Computed values

Task: estimate the GGA-PBEsol result for a sheet of VCrBr5Cl.
Answer: mean nearest-neighbor separation 2.426 Å, vertical height h between the lowest and highest atoms 2.940 Å, a-axis lattice constant 6.229 Å, cell length b 6.267 Å, average distance between Cl and its 2 nearest neighbours 2.341 Å and average distance between Br and its 2 nearest neighbours 2.493 Å